Simulation summary

| Formula | Symmetry | Case | Functional | Remark | Result |
|---|---|---|---|---|---|
| missing O atom with Cl added, near the boundary of amorphous SiO2 on amorphous InGaZnO4 (model 2) | - | 3.2 Å into the amorphous InGaZnO4 from interface 1 | HSE06 | one site in one model; shallow levels aren't counted | stable charge state across the a-InGaZnO4 band gap 1 e |
| La- and Ta-codoped o-Hf0.5Zr0.5O2 (Pca2₁), La at 12.5% and Ta at 12.5% of the cation sublattice | - | stress-free, one quasi-random Hf12Zr12La4Ta4O64 cell, uniform polarization reversal with the polar and spacer layers swapping roles | r2SCAN+rVV10 | not checked against measurements; the polar phase is strongly distorted; the saddle didn't fully converge; the band's highest image may be no saddle | ferroelectric switching barrier 16.7 meV per formula unit |
| amorphous Si3N4 surface terminated with 4.3 NH2 and 4.3 NH per nm² | - | etch step (*N)2SiF2 + HF(g) → (*N)SiF3 + *NH (HF breaking the Si-N back bond; once the site has reacted with 1 HF), at the Si that starts bonded to F at 1.59, F at 1.61, N at 1.73 and N at 1.75 Å, whose 1.73 Å bond breaks, 1.16 nm² cell | r2SCAN+rVV10 | one patch of a glass that a learned potential made; one site of one small amorphous model; the surface is metastable, as it has a lower form | highest occupied orbital energy of the initial slab on the absolute vacuum scale -4.89 eV; LUMO level of the slab before the etch step (E_vac = 0) -0.87 eV |
| elementary step CH3F* → CH3* + F* on the Ru/Si-terminated (110) surface of RuSi in the CsCl structure type | - | - | rev-vdW-DF2 | this method missed its lab check | activation energy from the adsorbed reactant 1.04 eV; transition-state energy relative to the gas-phase reactant 0.83 eV |
| bare Ru(0001) surface | - | reaction Ru(tmm)(CO)3 → Ru(tmm)(CO)2* + CO* (Ru(tmm)(CO)3 = tricarbonyl(trimethylenemethane)ruthenium) at a full inhibitor layer of iodoethane (bound by EtI → C2H4* + I* + ½ H2; 2.5 per nm²), less one molecule per cell,, 1.57 nm² cell | rev-vdW-DF2//r2SCAN+rVV10 | not checked against measurements; the inhibitors move aside, over an unknown barrier | adsorbed-product state energy with respect to the isolated reactants -2.69 eV |
| tetragonal iridium dioxide | P4_2/mnm | diffusion of interstitial copper | PBEsol on r2SCAN geometries | not checked against measurements; a structure wasn't relaxed in its final electronic state | E_m along [001] 0.09 eV; 3D migration barrier 2.75 eV; transition-state solution energy of Cu, highest saddle, vs. elemental bulk Cu 3.20 eV |
| isolated neutral Ar–Cu diatomic system | - | lowest electronic state found, relative to the separate atoms | scalar-relativistic Hartree-Fock | not checked against measurements | interaction energy ΔE_int at 0.5 Å 1007.0 eV; interaction energy ΔE_int at 0.6 Å 545.3 eV; interaction energy ΔE_int at 0.7 Å 301.1 eV; interaction energy ΔE_int at 0.8 Å 176.9 eV; interaction energy ΔE_int at 0.9 Å 110.3 eV; interaction energy ΔE_int at 1 Å 71.75 eV |
| Ta(CH3)3Cl2* → Ta(CH3)3Cl* + Cl* on the N-terminated ε-TaN(10-11) surface | - | - | rev-vdW-DF2 | it probably has a faster way to split | transition-state Ta–Cl bond length for the bond being broken 2.92 Å; abs(ν_imag) at the TS, rigid slab 63 cm⁻¹; Q_ads^TS (Bader, net) -0.73 e; zero-point energy correction to the forward activation energy -0.02 eV |
| diamond cubic Si | Fd-3m | C on Si's site next to interstitial Cl, charge -1, Cs but nearly C3v symmetry, local vibrational mode: the 2nd highest of 3 | r2SCAN | - | proportion of the vibrational mode's kinetic energy localised on the carbon of the defect 0.80; squared amplitude of the normalized mass-weighted eigenvector on a Si atom 1.90 Å from the defect C, largest of 3 such values 0.13; 2nd highest kinetic energy distribution (KED) fraction among the 3 silicon atoms 1.90 Å from the defect's carbon 0.04; fraction of the mode's kinetic energy on a Si atom 1.90 Å from the defect's C atom (3rd largest fraction among 3 such atoms) 0.03; angle between ⟨111⟩ and the displacement of the defect C atom 20 degrees |
| reaction Al(EtCp)Cl2* → AlCl2* + (EtCp)* on Al/Ir-terminated IrAl(110) | - | - | harmonic transition-state theory on r2SCAN+rVV10//rev-vdW-DF2 | the same calculation in rev-vdW-DF2 missed its lab check on barriers | log10 of the forward rate constant in s⁻¹ at 200 °C 5.9; log10 of the forward rate constant in s⁻¹ at 300 °C 7.3; log10 of the forward rate constant in s⁻¹ at 400 °C 8.3; log10 k_b (s⁻¹ per site, unit coverages) at 300 °C 7.8; common logarithm of the reaction probability per molecule striking the surface from the gas at 300 °C 0.0 |
| reaction TiCp2* → Ti(cyclo[CCHCHCHCH])(Cp)* + H* on Si-terminated C54-TiSi2(111) | - | - | optB88-vdW//rev-vdW-DF2 | the same calculation in rev-vdW-DF2 missed its lab check | activation energy from the adsorbed reactant 0.60 eV |
| the reaction hfac* + HCOOH* → Hhfac* + HCOO* on Rh(211) | - | Hhfac: hexafluoroacetylacetone (enol), hfac: hexafluoroacetylacetonate | harmonic transition-state theory on rev-vdW-DF2 | this method missed its lab check on barriers | lg(k_f/s⁻¹) at 200 °C, site-normalised, unit coverages 10.7; lg(k_f/s⁻¹) at 300 °C, site-normalised, unit coverages 10.9; lg(k_f/s⁻¹) at 400 °C, site-normalised, unit coverages 11.1; log10 k_b (s⁻¹ per site, unit coverages) at 300 °C 5.9 |
| wurtzite AlN | P63mc | O on N's site next to a vacancy of N, charge +1, spin 1/2, about Cs symmetry, nucleus: Al with 3 N at 1.88 to 1.92 Å, 2.92 Å from the atom with the most spin | DD-PBE0 on HSE06 geometries | - | e²qQ/h of ²⁷Al 9.10 MHz; ∫(ρ↑ − ρ↓) dV over the atom's Voronoi cell 0.100 electrons |
| amorphous HfO2 after F-for-OH substitution at 0.8 nm⁻², from an initial OH coverage of 6.7 nm⁻² | - | 1.20 nm² cell | r2SCAN+rVV10 | from a provisional projection; one patch of a glass that a learned potential made | average ICOHP of the F-Hf bonds for added F coordinated to 1 Hf -6.21 eV; mean F-Hf bond order (ICOBI) for added F bonded to 1 Hf 0.69 |
| gas-phase reaction TiMe2 → TiMe + Me | - | - | PBE0-D3(BJ) | - | reaction enthalpy for bond cleavage at 298 K 253.9 kJ mol⁻¹; entropy of reaction at 298 K and 1 bar 127 J/(mol K) |
| clean TiN (100) facet | - | reaction ethanedithiol → C2H5S2* + H* (by S-H scission, with the H going to the surface's N; ethanedithiol = 1,2-ethanedithiol), 1.16 nm² cell | optB88-vdW//r2SCAN+rVV10 | r2SCAN+rVV10 missed its lab check on barriers; its electronic state is in doubt | activation barrier from the adsorbed state 0.23 eV |
| electron-impact dissociative attachment of C2F3Cl gas forming CF2CCl and F⁻ | - | parent molecule: chlorotrifluoroethylene | PBE0-D3(BJ)//ωB97X-D3(BJ) | not checked against measurements | reaction threshold energy from thermochemistry at 0 K 1.73 eV |
| gas-phase reaction BH2(OiPr) → BH2 + OiPr | - | - | r2SCAN-D4//PBE0-D3(BJ) | not checked against measurements | reaction enthalpy for bond cleavage at 298 K 563.1 kJ mol⁻¹ |
| isolated neutral Al–Ti diatomic system | - | lowest electronic state found, spin-unrestricted | scalar-relativistic LDA | unlike r2SCAN's | number of unpaired electrons (n_α − n_β) at r = 0.8 Å 1; number of unpaired electrons (n_α − n_β) at r = 1.8 Å 1 |
| amorphous InGaZnO4 with a low mass density of 5.24 g cm⁻³ | - | O atom (bonded to 1 In, 1 Ga and 1 Zn; to 1 In and 2 Ga without the defect; 1.82 Å from the defect) at an O vacancy (charge +2; the missing O was bonded to 1 Ga and 2 Zn; nearest metals Zn at 1.9 Å, Zn at 2.0 Å, Ga at 2.2 Å, Zn at 3.3 Å and Ga at 3.5 Å) | r2SCAN | such values missed their lab check; a learned potential made the glass | ¹⁷O C_Q 4.25 MHz; asymmetry parameter of the nuclear quadrupole interaction 0.57 |
| a free-standing (101) film of 8 cation layers cut from polar orthorhombic (Pca21) ZrO2 | - | polar axis c, with 2 × (F⁻ added on the positive face and O replaced by F on the negative face) per 37 Å² cell | r2SCAN+rVV10 | not checked against measurements | mean metal–ligand bond distance ⟨d⟩ in metal layer 1 numbered from the positive polar face 2.026 Å; mean metal–ligand bond distance ⟨d⟩ in metal layer 2 numbered from the positive polar face 2.145 Å; mean metal–ligand bond distance ⟨d⟩ in metal layer 3 numbered from the positive polar face 2.176 Å; mean metal–ligand bond distance ⟨d⟩ in metal layer 4 numbered from the positive polar face 2.164 Å; mean metal–ligand bond distance ⟨d⟩ in metal layer 5 numbered from the positive polar face 2.156 Å; mean metal–ligand bond distance ⟨d⟩ in metal layer 6 numbered from the positive polar face 2.167 Å |
| reaction NiCp2* + H* → Ni(Cp)* + CpH* on Ni-terminated δ-Ni2Si(100) (axes b < a < c) | - | - | optB88-vdW//rev-vdW-DF2 | the same calculation in rev-vdW-DF2 missed its lab check; the path may rise further; only an estimate, as no saddle converged | activation energy E_a (reference: reactants adsorbed separately) 1.17 eV |
| N on O's site in amorphous In-Ga oxide (In:Ga = 1:5) | - | at an O site originally bonded to Ga at 1.82 Å, Ga at 1.85 Å, In at 2.13 Å, Fermi level at the conduction band minimum, against ½N2 and ½O2 | HISS | a learned potential made the glass; not checked against measurements, and a related check on crystals missed; a single hole may be bound too weakly; one site in one model | defect formation energy, q = 0 4.72 eV |
| interstitial B at the Σ5 (310)[001] symmetric tilt grain boundary in θ-CuAl2 | - | one solute atom per 0.91 nm² | RPBE | not checked against measurements | E_seg,min (bulk interstitial reference in CuAl2, negative = bound) -0.26 eV |
| gas-phase electron-impact dissociative ionization Ca(allyl) + e⁻ → allyl⁺ + Ca + 2e⁻ | - | - | ωB97M-V//ωB97X-D3(BJ) | not checked against measurements | reaction threshold energy from thermochemistry at 0 K 9.43 eV |
| decomposition SiH3Cl* → SiH2Cl* + H* over Si-terminated IrSi(011), indexed with b < a < c | - | - | harmonic transition-state theory on rev-vdW-DF2 | this method missed its lab check on barriers | log10 of the forward rate constant in s⁻¹ at 200 °C 11.9; log10 of the forward rate constant in s⁻¹ at 300 °C 11.8; log10 of the forward rate constant in s⁻¹ at 400 °C 11.8; log10 k_b (s⁻¹ per site, unit coverages) at 300 °C -1.1; common logarithm of the reaction probability per molecule striking the surface from the gas at 300 °C -0.3 |
| CaTiO3 (perovskite, 8 f.u.) with Y-for-Ca substitution (×2) and Ca vacancy (×1) | - | lowest arrangement found, stress-free, space group Pm, pseudocubic axes a ≤ b ≤ c | LDA | not checked against measurements; the perovskite cell's tilts and polarity may come from its cation order; the cell is polar, so this may be a frozen ferroelectric's response; includes local shifts around the defects | ionic dipole moment per unit volume from formal charges 17.2 μC/cm2 |
| isolated neutral Li–Pd diatomic system | - | lowest electronic state found | scalar-relativistic r2SCAN | - | splitting between the two lowest-energy electron configurations found (R = 0.1 Å) 0.35 eV; splitting between the two lowest-energy electron configurations found (R = 0.125 Å) 0.41 eV; splitting between the two lowest-energy electron configurations found (R = 0.15 Å) 0.44 eV; splitting between the two lowest-energy electron configurations found (R = 0.2 Å) 0.50 eV; splitting between the two lowest-energy electron configurations found (R = 0.25 Å) 0.75 eV |
| O-vacancy defect near the interface of an amorphous HfO2 film on amorphous SiO2 | - | 5.5 Å into the amorphous HfO2 from interface 1, total charge +1, reaction: H in the O vacancy → the vacancy + H on a nearby anion | r2SCAN + transition-state theory with a kT/h prefactor | one path at one site in one model; not checked against measurements | log10(k_forward [s⁻¹]), ZPE included, at 125 °C -22.5; log10(k_forward [s⁻¹]), ZPE included, at 400 °C -7.8 |
| bond cleavage in isolated As(NCO)3⁻ giving As(NCO)2⁻ + NCO | - | - | ωB97M-V//ωB97X-D3(BJ) | not checked against measurements | E_diss at 0 K 2.96 eV |
| insertion WO2Cl2(g) + SiCl2(g) → WO2(SiCl3)Cl(g) | - | - | ωB97X-D3(BJ) | - | charge on the tungsten centre in the product by Hirshfeld partitioning 0.67 e; charge on the silicon centre in the product by Hirshfeld partitioning 0.24 e |
| O vacancy near the interface of an amorphous HfO2 layer on a WSe2 monolayer | - | 2.0 Å into the amorphous HfO2 from interface 2, at a site bonded to 3 Hf, Fermi level at the VBM of monolayer WSe2, against O2 molecules | HSE06+D3(BJ) | one site in one model; the defect moves or rebonds away from this site; not checked against measurements | formation energy (q = 0) 4.19 eV |